the product complex of the gas-phase ligand exchange Ni(tmeda)Cl2 + AlH3 → NiH(tmeda)Cl + AlH2Cl (triplet; tmeda: tetramethylethylenediamine) was studied in ωB97X-D3(BJ), where its entropy at 298 K and 1 bar relative to the separated reactants equals -154.7 J/(mol K), its Ni-Al distance (additional bond between the two reactants) equals 2.50 Å, its Ni-Al Mayer bond order (additional bond between the two reactants) equals 0.41, its Ni-H distance (additional bond between the two reactants) equals 1.79 Å, its Ni-H Mayer bond order (additional bond between the two reactants) equals 0.33 and its total Hirshfeld charge on the first reactant's atoms equals 0.06 e.

polar orthorhombic Hf0.5Zr0.5O2 (Pca2₁) with N on 3.12% of anion sites, charge-compensated by vacancies on 1.56% of O sites (no applied stress, Hf16Zr16O61N2 quasirandom supercell (one configuration), homogeneous reversal via polar-spacer layer interchange) was studied in r²SCAN+rVV10 (remark: this method missed its lab check; real films switch at far lower fields), where its intrinsic coercive field from the path's steepest slope (forward) equals 12.5 MV/cm and its intrinsic coercive field from the path's steepest slope (backward) equals 9.0 MV/cm.

An O atom (bonded to 3 In and 1 Zn; to 2 In and 1 Zn without the defect; 3.85 Å from the defect) at interstitial H (charge -1; as a hydroxyl; nearest metals Zn at 2.4 Å, In at 2.6 Å, In at 2.6 Å, In at 2.9 Å and Zn at 3.2 Å) in InGaZnO4 in a low-density amorphous state at 4.75 g/cm³ was studied in r2SCAN meta-GGA (remark: not checked against measurements; a learned potential made the glass; it may ionize in a larger cell; metals trap two of the electrons, and in HSE06 such forms are almost never as stable as charge +1; without the cell's charged background, about 0.2 eV higher per unit of positive charge; with the core hole its sign may differ), where its initial-state O 1s binding-energy shift (relative to its element's mean in the defect-free film) equals -0.41 eV and its initial-state O 1s binding-energy shift (relative to the same atom without the defect) equals 0.18 eV.

Within harmonic transition-state theory on optB88-vdW//rev-vdW-DF2, SiH* dissociation into H* and Si* on CO-covered Rh(111) (CO coverage 7.9 nm⁻²) (1.01 nm² surface supercell) (remark: the same calculation in rev-vdW-DF2 missed its lab check on clean surfaces' barriers; the barrier may be too high, as the path starts above the reactants' lowest state) is found to have a log10 of the forward rate constant in s⁻¹ (200 °C) of 7.9, a log10 of the forward rate constant in s⁻¹ (300 °C) of 8.8, a log10 of the forward rate constant in s⁻¹ (400 °C) of 9.5 and a log10 of the backward rate constant in s⁻¹ (300 °C, per site at unit coverages) of 9.6.

Within ωB97M-V//ωB97X-D3(BJ), gaseous SnH(NH2)2 (name: diamidohydridotin) is found to have a change in the cation's energy on relaxing from the neutral's geometry of -1.00 eV and a change in the anion's energy on relaxing from the neutral's geometry of -0.71 eV.

Within r²SCAN + transition-state theory with r²SCAN vibrations, the silicon self-interstitial (Si_i) in ZrSi2 (space group Cmcm) (remark: this method missed its lab check on diffusion in compounds) is found to have a log10 of the defect's own diffusion coefficient in cm²/s at 300 °C (along a) of -9.4.

An In atom (bonded to 6 O; 3.33 Å from the defect) at an O vacancy holding one H (charge -1; as H on metal; the missing O was bonded to 3 In; nearest metals In at 1.8 Å, In at 1.9 Å, In at 2.1 Å, Ga at 3.5 Å and In at 3.7 Å) in a-InGaZnO (In:Ga:Zn = 3:1:1) was studied in r2SCAN meta-GGA (remark: such values missed their lab check, which had only other elements; a learned potential made the glass; it may ionize in a larger cell; metals trap two of the electrons, and in HSE06 such forms are almost never as stable as charge +1), where its quadrupole coupling C_Q of ¹¹⁵In equals -319 MHz and its field-gradient asymmetry η equals 0.46.

Within scalar-relativistic CCSD(T), a two-atom system of uncharged Ge and Lu in free space (lowest electronic state found, head-on collision, vs. center-of-mass energy) (remark: not checked against measurements) is found to have a distance of closest approach (at 1 eV) of 1.988 Å, a distance of closest approach (at 3 eV) of 1.861 Å, a distance of closest approach (at 10 eV) of 1.638 Å, a distance of closest approach (at 30 eV) of 1.394 Å and a distance of closest approach (at 100 eV) of 1.122 Å.

Within PBEsol (partly with r²SCAN force constants) + T-matrix and Boltzmann transport, a germanium dopant on an indium site (Ge_In) in bixbyite In2O3 (In(S6) site, q = +1, without phonon-carrier scattering, n_def = 1e20 cm⁻³) (remark: the same calculation in r2SCAN missed its lab check on dopants that give free carriers; the defect's scattering is probably a little low) is found to have a mean phonon-defect scattering rate (0.5 THz) of 0.0085 ns⁻¹, a mean phonon-defect scattering rate (1 THz) of 0.13 ns⁻¹, a mean phonon-defect scattering rate (1.5 THz) of 0.68 ns⁻¹, a mean phonon-defect scattering rate (2 THz) of 2.4 ns⁻¹, a mean phonon-defect scattering rate (3 THz) of 20 ns⁻¹ and a mean phonon-defect scattering rate (4 THz) of 41 ns⁻¹.

An aluminum substitutional paired with carbon in an interstitial position (Al_Si–C_i) in diamond cubic Si (charge 0, spin 1/2, about C2v symmetry, nucleus: Si with 4 Si at 2.35 to 2.36 Å, 8.95 Å from the atom with the most spin, mean of 4 alike) was studied in DD-PBE0 on HSE06 geometries, where its net spin on the atom (in its Voronoi cell) equals 0.003 electrons.

Within ωB97M-V//ωB97X-D3(BJ), gaseous Nb(NtBu)Cl3 (name: (tert-butylimido)trichloroniobium) is found to have a N 2p share of the orbital emptied by vertical ionization of 46 %, a Cl 3p share of the orbital emptied by vertical ionization of 20 %, a Nb 4d share of the orbital emptied by vertical ionization of 15 %, a C 2p share of the orbital emptied by vertical ionization of 14 % and a root-mean-square radius of the orbital emptied by vertical ionization of 2.0 Å.

An O atom (neighbours Zn at 2.02 Å (which has 4 O), Zn at 2.06 Å (4 O), Zn at 2.08 Å (4 O), In at 2.13 Å (5 O); 2.32 Å from the defect) at an O vacancy (charge +2; the missing O was bonded to 3 In and 2 Zn; nearest metals Zn at 2.2 Å, In at 2.4 Å, In at 2.4 Å, Zn at 2.4 Å and In at 2.6 Å) in amorphous In-Zn-O with In:Zn = 1:2 was studied in r2SCAN meta-GGA (remark: not checked against measurements; a learned potential made the glass; without the cell's charged background, about 0.2 eV higher per unit of positive charge; with the core hole its sign may differ), where its initial-state O 1s binding-energy shift (relative to its element's mean in the defect-free film) equals 0.58 eV and its initial-state O 1s binding-energy shift (relative to the same atom without the defect) equals 0.97 eV.

Within ωB97X-D3(BJ), gaseous RhOBr2⁺ (triplet, cation of: dibromooxorhodium) is found to have a Rh-O distance of 1.624 Å, a Rh-Br distance (center to ligand) of 2.248 Å, a Br-Rh-Br angle of 116 degrees and a Br-Rh-O angle of 122 degrees.

the gas-phase dissociation C6H5Cl⁺ → Ph + Cl⁺ (parent molecule: chlorobenzene) was studied in ωB97M-V//ωB97X-D3(BJ) (remark: not checked against measurements), where its dissociation energy at 0 K equals 8.30 eV.

Within r²SCAN+rVV10, a 6-atom Ag cluster on bare GaAs(110) (unreacted with the surface) (remark: this method missed its lab check; a larger cell may hold a lower, longer shape; the flat form isn't level) is found to have an energy of the heaped or upright form less the flat-lying form of 0.40 eV.

A Si atom (bonded to 3 H, and to Ti of the surface) of intact adsorbed SiH4 on bare C54-phase TiSi2(001) (0.64 nm⁻² coverage) was studied in PBEsol ΔSCF on r²SCAN+rVV10 geometries (remark: its lab check passed, but had no case like this; the thin slab distorts; the surface is metastable, as it has a lower form), where its core-level Si 2p3/2 binding energy (from the Fermi level, calibrated to one measured line) equals 99.96 eV and its core-level Si 2p3/2 binding-energy shift (relative to the substrate's own line) equals 0.80 eV.

The removal of one surface atom as SiCl(g) on Si0.5Ge0.5(100)-(2×1), with one H on each dimer atom, after replacing 6.5 H per nm² by Cl (1.23 nm² cell) was studied in RPBE//r²SCAN+rVV10 (remark: not checked against measurements; an upper bound; one random arrangement of the alloy), where its removal energy (at the easiest site found, with any ligands taken from the surface) equals 4.17 eV.

Within r²SCAN-D4//ωB97X-D3(BJ), the unimolecular decomposition of ZrHCl2(g) to ZrCl2(g) and H(g) (remark: not checked against measurements) is found to have a bond dissociation energy at 0 K of 3.00 eV.

cyclo[C(CHCH3)CHCHCHCH] adsorbed on Si-terminated IrSi(011) (axes b < a < c) was studied in detailed balance with unit sticking on optB88-vdW//rev-vdW-DF2 (remark: the same calculation in rev-vdW-DF2 missed its lab check on binding energies), where its log10 of the desorption rate constant in s⁻¹ (200 °C) equals -3.3, its log10 of the desorption rate constant in s⁻¹ (300 °C) equals 0.7 and its log10 of the desorption rate constant in s⁻¹ (400 °C) equals 3.4.

Within rev-vdW-DF2, Al(CH3CH(CH2)CH3)Br2 fragment on the aluminum-terminated Al3Ta(110) surface (remark: this method missed its lab check) is found to have an adsorption energy (negative if bound) of -2.23 eV and a formation energy (against Al(s), HBr(g), CH4(g) and H2(g)) of -1.83 eV.

Within r²SCAN + T-matrix and Boltzmann transport, F on As's site in cubic BAs (space group F-43m) (charge -1, 1 unpaired electron, F relaxed off the site, no free-carrier scattering, 1e20 defects/cm³) (remark: this method missed its lab check on dopants that give free carriers; leaves out scattering by the defect's spin or reorientation) is found to have a lattice thermal conductivity at 300 K (free paths limited by boundaries to 20 nm) of 15.9 W/(m K), a lattice thermal conductivity at 300 K (free paths limited by boundaries to 100 nm) of 34.4 W/(m K) and a lattice thermal conductivity at 300 K (free paths limited by boundaries to 1000 nm) of 57.0 W/(m K).

the reaction chd* → cyclo[CH2CHCHCHCHCH]* + H* on Mo(110) precovered with 10.7 H per nm² (1.12 nm² cell, chd: 1,3-cyclohexadiene) was studied in harmonic transition-state theory on optB88-vdW//rev-vdW-DF2 (remark: the same calculation in rev-vdW-DF2 missed its lab check on clean surfaces' barriers; may be too fast, as any rise to the separated fragments isn't counted), where its log10 of the forward rate constant in s⁻¹ (200 °C) equals 11.4, its log10 of the forward rate constant in s⁻¹ (300 °C) equals 11.7 and its log10 of the forward rate constant in s⁻¹ (400 °C) equals 11.9.

the aqueous cleavage of the Si-C bond of Si(OH)3-CH2OH (a cluster model of a low-k film, as made or after a plasma) by F⁻ (3 further explicit waters, etchant at 1 mol/L, associative path) was studied in PBE0-D3(BJ)/SMD//B3LYP-D4 (remark: this method missed its lab check), where its Gibbs energy barrier at 25 °C (largest rise from the reactants or any minimum reached first) equals 140.5 kJ/mol and its log10 of the Eyring rate per bond in s⁻¹ (25 °C, 1 mol/L of etchant) equals -11.8.

SiI3OH* → SiI3* + OH* on Si-terminated tetragonal WSi2(112) was studied in r²SCAN+rVV10//rev-vdW-DF2 (remark: the same calculation in rev-vdW-DF2 missed its lab check; a lower path, on which other bonds change too, may exist; only an estimate, as no saddle converged; further bonds break past the saddle), where its activation barrier from the adsorbed reactant equals 0.46 eV and its energy of the transition state relative to the gas-phase reactant equals -0.44 eV.

Within r²SCAN-D4//ωB97X-D3(BJ), the gas-phase ion-pair formation e⁻ + SiCl2(OSiMe3) → SiCl(OSiMe3)⁺ + Cl⁻ + e⁻ (remark: not checked against measurements) is found to have a thermochemical threshold energy at 0 K of 7.93 eV.

Within rev-vdW-DF2, the band of the Hf-O stretch of OH bonded to Hf (mixed with the bend of OH bonded to Hf; the 2nd highest in wavenumber of 3 such; one mode per cell) at the reacting site before the step Hf-O-H* + HfCl4 → Hf-O-HfCl3* + HCl (earlier: HfCl4 binds at O-H and loses Cl as HCl, then H2O replaces the grafted group's Cl with OH, releasing HCl (three times)) on α-cristobalite SiO2(101) with 4.9 single silanols per nm² (1.6 nm² cell) (remark: not checked against measurements; less sure, as it couples to atoms that were held) is found to have an infrared intensity (per cell, field normal to the surface) of 1.0 km/mol.

Si3N4 (space group P63/m) (β-Si3N4 structure, uniaxial tensile stress along [2-1-10]) was studied in RPBE (remark: not checked against measurements), where its engineering tensile strain at the peak stress equals 21.4 %.

Within ωB97M-V/SMD//B3LYP-D4, the first intermediate in the aqueous oxidation of the Ga-As bond of Ga(OH)2(H2O)-AsH2 (a cluster model of GaAs) by H2O2 with H3O⁺ (3 further explicit waters, etchant at 1 mol/L, its parts already together, multistep oxidation; at this point: with the bond whole and no new group other than water on the metal after the oxidant has split) is found to have a Ga-As Wiberg bond order (bond to the leaving group) of 0.77, an intrinsic atomic orbital charge on the central Ga of 1.18 e and an intrinsic atomic orbital charge on the leaving As of 0.90 e.

Hf0.5Zr0.5O2 with the monoclinic P21/c structure, Ca acceptors on 3.12% of the cation sublattice, O-site vacancies (1.56%) providing charge compensation (in-plane cell vectors of the polar phase's (001) plane scaled by +3% biaxial strain, own orientation of lowest energy, one special quasi-random Zr16Hf15CaO63 cell) was studied in DFT-LDA (remark: not checked against measurements), where its energy relative to the polar Pca21 film equals -104.9 meV per formula unit.

Within r²SCAN+rVV10, GaMe3 adsorbed on Ru(0001), with a full layer of H in fcc hollows (adsorbed as the whole molecule, 0.99 per square nanometre) (remark: not checked against measurements) is found to have an adsorption energy (negative if bound) of -0.60 eV.

The (10-11) surface of Al5W (space group P6322) (outer planes as cut: W/Al/Al/Al at depths of 0.0/0.3/0.6/1.0 Å) was studied in rev-vdW-DF2 (remark: not checked against measurements), where its surface energy (at mid-range chemical potentials) equals 2.34 J/m², its surface energy (Al-poor limit) equals 2.33 J/m² and its surface energy (Al-rich limit) equals 2.35 J/m².

V_O in wurtzite ZnO (space group P63mc) (neutral defects at 1e20 cm⁻³) was studied in HSE06 (partly with r²SCAN force constants) + T-matrix and Boltzmann transport (remark: the same calculation in r2SCAN missed its lab check; a lower structure may have been missed; this charge state may not be the stable one), where its lattice thermal conductivity at 300 K (perpendicular to c) equals 36.5 W/(m K) and its lattice thermal conductivity at 300 K (along c) equals 37.3 W/(m K).